Simulation summary

## NH2/NH-terminated a-Si3N4 (4.3 NH2 nm⁻², 4.3 NH nm⁻²), etch step (*N)2(*NH)SiF + HF(g) + HF(g) → (*N)2SiF2 + *NH2 + HF(g) (HF breaking the Si-N back bond (to *NH), with a second HF as the proton's relay), at the Si that starts bonded to F at 1.61, N at 1.70, N at 1.78 and N at 1.82 Å, whose 1.70 Å bond breaks, 1.16 nm² cell
rev-vdW-DF2//r2SCAN+rVV10 results
remark: r2SCAN+rVV10 missed its lab check on barriers; a higher saddle may lie on the way; its edge-sharing tetrahedra may be unusually reactive; one patch of a glass that a learned potential made; one site of one small amorphous model; the path runs on past a lower adduct; the saddle covers only a later part of the step; the surface is metastable, as it has a lower form
transition-state energy relative to the separated reactants: 0.66 eV